- NbNiAl2 (P4/mmm): DFT-r2SCAN stiffness matrix element C11 277 GPa, stiffness matrix element C12 93.4 GPa, stiffness matrix element C13 130 GPa, stiffness matrix element C33 219 GPa, stiffness matrix element C44 124 GPa, stiffness matrix element C66 64.6 GPa
- Sr3Mg2Cu2As4 (P-3m1): r2SCAN shifted to the HSE06 gap n⊥c (λ = 589 nm) 3.60, refractive index nc at 589 nm 3.30
- NaBa3Gd3Si6O20 (Ama2): DFT-r2SCAN E_hull 0.0 meV per atom, E_coh per atom 6.47 eV atom⁻¹, crystallographic density Dx 4.74 g/cm³
- YCoPdGe2 (I-4m2): DFT-r2SCAN magnetization M 0.0 μB per atom
- CeOs2Si2 (I4/mmm): DFT-r2SCAN main component Vzz of the EFG tensor at Si 2.25 ×10²¹ V/m², (Vxx − Vyy)/Vzz at the Si site 0.00
- Ti2MnCu (Fm-3m): DFT-r2SCAN real permittivity ε′ at 633 nm -1.4, imaginary relative permittivity (2nk) at 633 nm 20
- BaHf4Se8 (R-3m): r2SCAN+rVV10 reflectance at 450 nm 32 %, reflectance at 550 nm 31 %, reflectance at 633 nm 23 %, reflectance at 650 nm 21 %
- BaCu2F8 (P-1): DFT-r2SCAN average net Bader charge per Ba atom 1.79 e, average net Bader charge per Cu atom 1.74 e, average net Bader charge per F atom -0.66 e
- La2CoTiO6 (P21/c): r2SCAN+U effective mass of electrons 11.00 mₑ
- Co3Si (I4/mcm): DFT-r2SCAN Co 3d partial density of states at the Fermi level per eV per Co atom 0.87, Si 3p partial density of states at the Fermi level per eV per Si atom 0.12
- CaPtCuGe2 (I-4m2): DFT-r2SCAN electron occupation of the 4p subshell per germanium atom 3.3, occupied Ge 4p band center relative to the Fermi level -3.54 eV
- Zr4InC3 (P63/mmc): DFT-r2SCAN perceptual lightness L* 75, CIE 1976 a* coordinate 0.00, CIE 1976 b* coordinate 5, C* 5
- Sr2LaTi2O7 (Cm): DFT-HSE06 maximum absolute site-projected moment within Ti spheres 0.59 Bohr magnetons
- Au2Al (Pnma): DFT-r2SCAN Au 5d partial density of states at the Fermi level per eV per Au atom 0.060, Al 3p partial density of states at the Fermi level per eV per Al atom 0.22
- CoTi2S4 (Fd-3m): DFT-r2SCAN main component Vzz of the EFG tensor at Co 0.00 ×10²¹ V/m², main component Vzz of the EFG tensor at Ti -1.47 ×10²¹ V/m², (Vxx − Vyy)/Vzz at the Ti site 0.00, magnitude of the Ti quadrupole coupling constant 8.79 MHz, max. NQR freq. (Ti) 1.88 MHz, main component Vzz of the EFG tensor at S 1.91 ×10²¹ V/m²
- Y8As4Se3 (C2/m): r2SCAN+rVV10 V/N 25 Å³ per atom
- CaGeTe2 (P4/mmm): r2SCAN+rVV10 computed minimum vertical gap between the valence and conduction bands 0.74 eV, computed Eg (with SOC) 0.64 eV
- BaAu2SnSe3S (P1): r2SCAN+rVV10 stiffness matrix element C45 -2.1 GPa, stiffness matrix element C46 1.1 GPa, stiffness matrix element C56 0.2 GPa
- InCr2F6 (C2): r2SCAN+U stiffness matrix element C44 11.3 GPa, stiffness matrix element C55 10.1 GPa, stiffness matrix element C66 12.3 GPa, stiffness matrix element C15 2.9 GPa, stiffness matrix element C25 -4.0 GPa, stiffness matrix element C35 -1.4 GPa
- Zr8Zn (I4/mmm): DFT-r2SCAN unscreened free-carrier plasma energy ħω_p 2.80 eV, unscreened plasma energy (minimum over polarisation directions) 2.75 eV, lowest-energy plasmon 16.13 eV, plasmonic quality factor −ε1/ε2 at 633 nm 0.40, fraction of incident sunlight absorbed by an opaque specimen 35 %, VLT (10 nm film) 26 %
- C11H11F3O4 (C2): r2SCAN+rVV10 average net Bader charge per C atom 0.39 e, average net Bader charge per H atom 0.22 e, average net Bader charge per O atom -1.17 e, average net Bader charge per F atom -0.68 e
- C22H30O4S2Si2 (P-1): r2SCAN+rVV10 stiffness matrix element C11 26.4 GPa, stiffness matrix element C12 12.4 GPa, stiffness matrix element C13 9.4 GPa, stiffness matrix element C22 21.7 GPa, stiffness matrix element C23 7.8 GPa, stiffness matrix element C33 21.8 GPa
- Hf2ZrIr2In3 (Amm2): DFT-r2SCAN imaginary part of the interband dielectric function at 0.5 eV 37, imaginary part of the interband dielectric function at 0.75 eV 42, imaginary part of the interband dielectric function at 1 eV 51, imaginary part of the interband dielectric function at 1.25 eV 40, imaginary part of the interband dielectric function at 1.5 eV 29, imaginary part of the interband dielectric function at 2 eV 26
- Ga2Te3 (I41md): r2SCAN + spin-orbit coupling VB spin splitting 0.00 meV, conduction-band spin splitting 0.00 meV, k-linear conduction-band spin-splitting coefficient 0.17 eV Å